Computed values

Within a mean-field microkinetic model on r2SCAN+rVV10//rev-vdW-DF2 (worse than guessing on published processes), Ir growth on Ir(111) by thermal ALD with alternating Ir(EtCp)(chd) and O₃ pulses (doses: 10 Pa for 2 s then 100 Pa for 10 s, with 5 s purges, chd: 1,3-cyclohexadiene) (remark: this model missed its lab check; the model has no sink for the precursor's carbon, so any that stays limits growth; saturation is unsure, as dense layers rebuild the surface; no growth of Ir, with solid IrO2 favoured; that may be false, as this functional puts deposition too far uphill) is found to have a net Ir growth per cycle (100 °C) of 0.00 atoms/nm² and a net Ir growth per cycle (200 °C) of 0.00 atoms/nm².